{"compound": "Mo2Pb3Sb", "space_group": "Fmm2", "method": "HSE", "calculated band gap [eV]": 0.00}
{"compound": "PtAs2", "space_group": "C2/c", "experiment": "PtAs2 (Pa-3): band gap 0.5 eV", "method": "DFT-LDA", "calculated band gap [eV]": 0.34}
{"compound": "InAl3N2As2", "space_group": "P3m1", "system": "+1% biaxial strain in the (11-20) plane, other dimensions held", "method": "HSE", "calculated band gap [eV]": 0.00}
{"compound": "La6Te4SO", "space_group": "C2/m", "method": "GGA-PBEsol", "calculated band gap [eV]": 0.00}
{"compound": "AlGaN2", "space_group": "R3m", "method": "SCAN", "calculated band gap [eV]": 2.99}
{"compound": "Hg2Be3S5", "space_group": "R3m", "method": "HSE", "calculated band gap [eV]": 1.90}
{"compound": "β-MoSi2", "space_group": "P6222", "system": "+2.4% biaxial strain in the (10-10) plane", "method": "GGA-PBEsol", "remark": "doubtful: the gap is so narrow that the bands may be crossed or inverted", "calculated band gap [eV]": 0.07}
{"compound": "HfTiN2", "space_group": "I4_1/amd", "method": "HSE", "calculated band gap [eV]": 0.00}
{"compound": "AuO2F6", "space_group": "P-1", "system": "at 4 GPa", "method": "HSE06+D3(BJ)", "calculated band gap [eV]": 2.25}
{"compound": "BaMgPH", "space_group": "P6_3mc", "system": "-3% biaxial strain in the (0001) plane, other dimensions held", "method": "DD-RSH-CAM", "calculated band gap [eV]": 2.04}
{"compound": "Cd2ScZn", "space_group": "F-43m", "method": "HISS+SOC", "calculated band gap [eV]": 0.00}
{"compound": "NaAlSbH", "space_group": "P6_3mc", "method": "r²SCAN", "calculated band gap [eV]": 1.98}
{"compound": "Cu2HgBrCl2I", "space_group": "P1", "system": "+0.8% biaxial strain in the (001) plane", "method": "HSE", "calculated band gap [eV]": 1.76}
{"compound": "Fe2GaV", "space_group": "Fm-3m", "system": "-2.25% biaxial strain in the (001) plane", "method": "GGA-PBEsol", "calculated band gap [eV]": 0.00}
{"compound": "PdSi2", "space_group": "Fm-3m", "method": "OFR2", "calculated band gap [eV]": 0.00}
{"compound": "Cd2OS", "space_group": "I-42d", "method": "PBEsol+D3(BJ)", "remark": "doubtful: the gap is so narrow that the bands may be crossed or inverted", "calculated band gap [eV]": 0.12}
{"compound": "MgCd3SSe3", "space_group": "R3m", "system": "+2% biaxial strain in the (0001) plane, other dimensions held", "method": "DD-RSH-CAM", "calculated band gap [eV]": 2.26}
{"compound": "AlSb", "space_group": "P6_3/mmc", "system": "-1% biaxial strain in the (0001) plane", "experiment": "unstrained AlSb (zincblende, F-43m): band gap 1.58 eV (300 K)", "method": "HSEsol", "calculated band gap [eV]": 0.00}
{"compound": "BaCuSi2P3", "space_group": "P21/m", "method": "HSEsol", "calculated band gap [eV]": 1.07}
{"compound": "BaMg2Zn", "space_group": "R3m", "method": "HSE", "calculated band gap [eV]": 0.00}
{"compound": "PtCu3", "space_group": "Pm-3m", "experiment": "band gap 0 eV (ordered L1_2, metallic, no gap)", "method": "MS0", "calculated band gap [eV]": 0.00}
{"compound": "ZnScZr2", "space_group": "P4mm", "system": "on the lattice of MgScZr2", "method": "AM05", "calculated band gap [eV]": 0.00}
{"compound": "Hf2InN", "space_group": "P6_3/mmc", "method": "DFT-LDA", "calculated band gap [eV]": 0.00}
{"compound": "Sr2CaIn3Bi6", "space_group": "C2/m", "method": "GGA-PBEsol", "calculated band gap [eV]": 0.00}
{"compound": "BaCu2Al", "space_group": "R-3m", "system": "+2.25% uniaxial strain along [0001]", "method": "GGA-PBEsol", "calculated band gap [eV]": 0.00}
{"compound": "Ga2Al4N3P3", "space_group": "Cm", "method": "HSE", "calculated band gap [eV]": 1.03}
{"compound": "RbK4CuO2Te", "space_group": "P4/mmm", "system": "on the lattice of RbK4CuO2Se", "method": "HSE", "calculated band gap [eV]": 2.59}
{"compound": "CdCuZn2", "space_group": "P4/mmm", "method": "HSE", "calculated band gap [eV]": 0.00}
{"compound": "CsKSe", "space_group": "F-43m", "system": "on the lattice of CsKS", "method": "HSE", "calculated band gap [eV]": 2.89}
{"compound": "MgHg3Se4", "space_group": "I-42m", "method": "HSE", "calculated band gap [eV]": 0.75}
{"compound": "CaNiAlSi2", "space_group": "I-4m2", "method": "HSE", "calculated band gap [eV]": 0.00}
{"compound": "LaYAl2", "space_group": "Amm2", "system": "on the lattice of LaYGa2", "method": "DFT-LDA", "calculated band gap [eV]": 0.00}